DFT results

Formula & System & Method & Remark & Core-level O 1s binding-energy shift (relative to its element's mean in the defect-free film) [eV] \\
\hline
InGaZnO$_{4}$ (amorphous, low density, 5.24 g/cm³) & O atom (of a hydroxyl; neighbours Ga at 2.09 Å (which has 5 O), Ga at 2.10 Å (5 O), Zn at 2.15 Å (4 O); H at 0.968 Å; 0.97 Å from the defect) at interstitial H (charge +1; as a hydroxyl; nearest metals Ga at 2.4 Å, Ga at 2.5 Å, Ga at 2.5 Å, Ga at 2.6 Å and Zn at 2.8 Å) & HSE06 ΔSCF on r2SCAN geometries & a learned potential made the glass; without the cell's charged background, about 0.2 eV higher per unit of positive charge & 1.73 \\